crystal; case; functional; remark; net Rh atom uptake per ALD cycle at 400 °C [atoms/nm²]
thermal ALD of Rh on Rh(111) from [RhCl(CO)2]2, then CH3CH2OH; doses: 10 Pa for 2 s then 100 Pa for 10 s, with 5 s purges; a mean-field microkinetic model on rev-vdW-DF2 (worse than guessing on published processes); "this model missed its lab check; the model has no sink for the precursor's carbon, so any that stays limits growth; by-products leave only because the model's crowding weakens their binding; unlimited, CVD-like growth from an endless supply of gas, with solid C favoured"; 200